Computed values

- MnRhZr2Te2 [#115]: r2SCAN+rVV10 formation energy -0.68 eV atom⁻¹